(V_O + N) near the interface of amorphous SiO2 with overlying monoclinic HfO2(001), within non-crystalline SiO2, 0.6 Å from interface no. 1 | HISS (remark: one site in one model; includes a wider rearrangement of the stack; its depth differs with its charge; the same calculation in HSE06 missed its lab check) | Et − EV (+3/+2, m-HfO2) 1.66 eV